Simulation summary

Calculations on yttrium-doped ZrO2 in the polar Pca2_1 phase, Y on 6.25% of cation sites with compensating V_O on 1.56% of O sites (ε_xx = ε_yy = -3% referred to the polar phase's (001) plane, this phase's own lowest-energy orientation, one SQS realization, Zr30Y2O63) with r2SCAN+rVV10 yield a V per cation of 33.69 Å³ and an average biaxial film stress σ_f (compressive negative) of -5.1 GPa.

Calculations on cerium-doped HfO2, antipolar orthorhombic phase (Pbca), dopant concentration 3.12% of cation sites (relaxed lattice parameters and positions (zero stress), one Hf31CeO64 SQS, no configurational averaging) with r2SCAN+rVV10 yield a V per cation of 33.13 Å³.

Calculations on silicon-doped Hf0.5Zr0.5O2, antipolar orthorhombic phase (Pbca), dopant concentration 9.38% of cation sites (relaxed lattice parameters and positions (zero stress), one Zr15Hf14Si3O64 SQS, no configurational averaging) with r2SCAN+rVV10 yield a V per cation of 32.78 Å³.

With r2SCAN+rVV10, we obtain for Zn/Ta co-substituted wurtzite AlN with cation-site fractions of 4.17% Zn and 2.08% Ta (relaxed lattice parameters and positions (zero stress), one Al45Zn2TaN48 SQS, no configurational averaging) a V per cation of 21.01 Å³, a c/a of 1.600 and an average internal cell parameter u, in units of c of 0.3819.

With r2SCAN+rVV10, we obtain for scandium-doped Hf0.5Zr0.5O2 in the polar Pca2_1 phase, Sc on 6.25% of cation sites with compensating V_O on 1.56% of O sites (ε_xx = ε_yy = +3% referred to the polar phase's (001) plane, this phase's own lowest-energy orientation, one SQS realization, Hf15Zr15Sc2O63) a V per cation of 34.68 Å³ and an average biaxial film stress σ_f (compressive negative) of 8.8 GPa.

With r2SCAN+rVV10, we obtain for Zn/Nb co-substituted GaN in the layered hexagonal phase, kept flat, with cation-site fractions of 8.33% and 4.17%, respectively (relaxed lattice parameters and positions (zero stress), one Ga42Zn4Nb2N48 SQS, no configurational averaging) a V per cation of 22.51 Å³ and a c/a of 1.426.

Calculations on strontium-doped ZrO2 in the polar Pca2_1 phase, Sr on 3.12% of cation sites with compensating V_O on 1.56% of O sites ((111) film, -1% biaxial strain, Zr31SrO63 SQS cell, homogeneous polarization switching via Pbcm with O crossing the cation planes) with r2SCAN+rVV10 yield a transition-state cell volume normalized per cation site of 33.20 Å³ and a computed VBM–CBM gap (at the transition state) of 3.8 eV.

With r2SCAN+rVV10, we obtain for NaCl-type AlN with 12.5% Ca and 12.5% Hf substitution on the cation sublattice (relaxed lattice parameters and positions (zero stress), one Al36Ca6Hf6N48 SQS, no configurational averaging) a V per cation of 19.05 Å³.